Computed values

At the DFT-HSE06 level, BaSe2O5 (P21/c) shows a computed VBM–CBM gap of 4.92 eV.
According to DFT-r2SCAN, a (10-2)-oriented Ag2F5 surface (P-1) has an E_vac − E_VBM of 8.54 eV.
At the derived from the RPA on the spins' coupling (on r2SCAN+U's orbitals) level, 4H-SrMnO3 (P63/mmc) shows a RPA energy of the ferromagnetic state relative to the most stable antiparallel order of 104 meV per magnetic atom.
According to DFT-r2SCAN, K2AlH5 (P4/mmm) has a ΔE_f of -0.32 eV atom⁻¹.
At the r2SCAN+rVV10 level, the (101) surface of ZnSnAsP (I212121) shows a surface energy γ of 0.85 J/m^2.
According to DFT-r2SCAN, the (110) surface of rock-salt MnN (Fm-3m) has a surface energy γ of 1.43 J/m^2.
According to DFT-r2SCAN, Sr4CoSbO8 (Cmmm) has a density ρ of 5.55 g/cm3, an energy relative to competing phases of 6 meV/atom and a crystal binding energy relative to isolated atoms of 5.14 eV atom⁻¹.
According to DFT-r2SCAN, Mn2Pd3 (I4/mmm) has a r2SCAN saturation magnetization μ_0M_s of 0.00 T.